At the r²SCAN level, Sc2Ni2Pd2ZnCd (space group P-4m2, #115) shows a D(E) averaged from about 0.4 eV below to about 0.4 eV above EF of 0.595 states/eV per atom. According to HISS, the (110) facet of AgZn2Ga (space group P4/mmm, #123) (film thickness 4.8 Å) has a D(E) averaged from about 0.2 eV below to about 0.2 eV above EF of 0.218 states/eV per atom. According to r²SCAN, an As_N center (next to 2 Mg and 4 Zr) in MgZr3N4 (space group I4/mmm, #139) (1 of 20 replaced) has a unit-cell edge length a of 4.569 Å, a lattice parameter c of 9.267 Å, a mean dopant–neighbour distance over the 6 closest atoms of 2.485 Å and a relative change in volume per atom of 3.598 %. According to GGA-PBEsol, the (010) facet of Ru2Co2NiAl5 (space group Amm2, #38) (film thickness 6.1 Å) has a computed electronic band gap of 0.0 eV. At the r2SCAN+rVV10 level, a neutral Ir_Cu center in Ir2NiCu2Al3 (space group Cmm2, #35) (supercell of 32 atoms) shows a D(E) averaged from about 0.4 eV below to about 0.4 eV above EF of 0.483 states/eV per atom. At the r²SCAN level, the (110) facet of V2Pt3Zn (space group P4/mmm, #123) (film thickness 5.8 Å) shows an average nearest-neighbor distance of 2.643 Å, a slab thickness between the outermost nuclei of 4.253 Å and a shortest interatomic distance d_min of 2.600 Å. According to GGA-PBEsol, Ga5AlP4As2 (space group Cm, #8) has a lowest ω_opt(Γ) (< 0 if imaginary) of 70.80 cm-1. According to SOGGA11, Co4Pd8Ni3Pt (space group R3m) has a D(E) averaged from about 0.4 eV below to about 0.4 eV above EF of 1.264 states/eV per atom, a near-EF spin polarization of -46.04 % and a highest spin moment of any atom of 1.898 μ_B. According to GGA-PBEsol, TaNb2W6Al3 (space group Immm, #71) has a θD^el of 268.6 K. At the MS-B86bl level, a slab cut parallel to the (110) plane of ZrTiO4 (zirconium titanate) (thickness ≈ 7 Å, indexed as {100} in the underlying tetragonal cell) shows an electron affinity χ of 4.4 eV. At the r2SCAN+D3(BJ) level, a Zn_Al center (next to 2 Ag and 10 Al) in AgAl7 (space group Fm-3m, #225) (1 of 28 replaced) shows a D(E) averaged from about 0.4 eV below to about 0.4 eV above EF of 0.336 states/eV per atom. According to GGA-PBEsol, V2WSi2 (space group P4/mbm, #127) has an elastic stiffness c33 of 296.9 GPa, an elastic stiffness c44 of 138.3 GPa, a Poisson's ratio from the Hill-averaged bulk and shear moduli of 0.273, a polycrystalline longitudinal sound velocity of 6.681 km/s, a transverse sound velocity vt of the polycrystalline aggregate of 3.736 km/s and a θD^el of 523.6 K. At the optB88-vdW level, MgSnIn4Se8 (space group R3m, #160) shows a D(E) averaged from about 0.4 eV below to about 0.4 eV above EF of 0.218 states/eV per atom. According to HSE03, a neutral V_Mg center in Ca2MgNi2 (space group P4/mbm, #127) (supercell of 30 atoms) has a D(E) averaged from about 0.4 eV below to about 0.4 eV above EF of 0.491 states/eV per atom. According to PBEsol+DMFT, a two-dimensional crystal of V2CAs2 (space group R-3m, #166) (N = 2 layers) has a maximum PM-phase persistent d-shell moment of 0.163 μ_B, a largest instantaneous d-shell magnetic moment of 1.779 μ_B and a mass enhancement factor of 1.151. At the PET-OMat-S (machine-learned potential) level, RhCo2NiAg2 (space group P1, #1) shows an isotropic shear modulus μ (Hill approximation) of 49.87 GPa, a VRH-averaged elastic modulus E of 133.7 GPa, an ω_max(Γ) of the simulation cell of 268.6 cm-1, a ΔH_mix relative to RhCo3Ag2 (Cm) and RhNi3Ag2 (Cm) of 2.738 meV per atom, a Poisson's ratio from the Hill-averaged bulk and shear moduli of 0.340 and a polycrystalline longitudinal sound velocity of 4.562 km/s.